According to r2SCAN+D3(BJ), ordered AlP0.5As0.5 in P-4m2 (P-4m2-ordered, unlike-pair fraction 67%) (remark: doubtful: it includes the strain energy of another functional's geometry) has a ΔE relative to the P-4m2 ordered structure (22% unlike pairs) of 0.792 meV per atom.
According to SevenNet-l3i5 (machine-learned potential), ordered Al0.5Ga0.5P in P-4m2 (P-4m2-ordered, unlike-pair fraction 67%) has a ΔE relative to the P-4m2 ordered structure (22% unlike pairs) of -0.934 meV per atom.